Computed values

Y3GeN3O2 [Fmm2, no. 42], +1.5% (001) biaxial strain, out-of-plane dimension fixed by GGA-PBEsol -> reciprocal of the direction-averaged inverse hole effective mass 0.967 m₀, E_strain 6.115 meV per atom, ⟨σ∥⟩ (tension positive) 5.376 GPa
La4Se3S2O2 [Amm2, no. 38], pressurized to 0.5 GPa by PW91 -> V/N 25.5 Å³/atom
CaPt2Cd [Fm-3m] by r2SCAN meta-GGA -> average Fermi velocity 7.163 10⁵ m/s
LiNiO2 [P4/mmm, no. 123], +0.75% (110) biaxial strain by SevenNet-0 (machine-learned potential) -> E_strain 0.769 meV per atom, ⟨σ∥⟩ (tension positive) 1.945 GPa
GaAlO3 [R-3], +2.4% uniaxial strain along [0001], other dimensions held by DFT-LDA -> reciprocal of the direction-averaged inverse hole effective mass 1.605 m₀
LiF2 [Cmce, no. 64] by r²SCAN+rVV10 -> theoretical E_gap 0.00 eV
W3Ta [P2/m, no. 10] by GGA-PBE -> average DOS within approximately ±0.2 eV of the Fermi level 0.351 states/eV per atom, average Fermi velocity 7.527 10⁵ m/s, isotropic shear modulus μ (Hill approximation) 126.3 GPa, VRH-averaged elastic modulus E 329.1 GPa, free-carrier plasma energy averaged over all directions 6.379 eV, product of resistivity and electron mean free path, averaged over directions 10.81 10⁻¹⁶ Ω m²
SrAl2ZrO6 [I-42m] by SevenNet-0 (machine-learned potential) -> formation energy -3.03 eV per atom
HfMoNi [Imma, no. 74], -1.5% (001) biaxial strain by GGA-PBEsol -> unit cell dimension a 4.864 Å, lattice parameter b 4.958 Å, c-axis length 7.611 Å, mass per unit volume 12.06 g cm⁻³, mean distance to the closest neighbouring atom 2.597 Å, shortest Mo nearest-neighbour distance 2.432 Å
GeTiO3 [Pm-3m] by GGA-PBEsol (remark: without LO-TO splitting) -> maximum zone-center phonon frequency (no LO-TO splitting) 579 cm-1
LuAuAl [F-43m, no. 216] by GGA-PBE (remark: without LO-TO splitting) -> maximum zone-center phonon frequency (no LO-TO splitting) 194 cm-1
Sn2ZrHfO6 [Pmm2, no. 25] by r2SCAN meta-GGA -> average electron effective mass 0.33 m₀
Hf2TiO6 [Immm, no. 71] by GGA-PBE (remark: doubtful) -> reciprocal of the direction-averaged inverse hole effective mass 0.664 m₀
Mg3Ag13 [P4mm, no. 99] by PET-OMAD-S (machine-learned potential) (remark: without LO-TO splitting) -> maximum zone-center phonon frequency (no LO-TO splitting) 230 cm-1
WMo3S3Se5 [P3m1, no. 156], -2.4% (0001) biaxial strain by PBE+D3(BJ) (remark: doubtful: the gap is so narrow that the bands may be inverted) -> average electron effective mass 0.58 m₀
BN [Fmm2, no. 42], uniaxial [010] strain of +1% by GFN1-xTB (tight binding) -> E_strain 0.030 meV per atom, uniaxial stress (+ tensile, − compressive) 0.097 GPa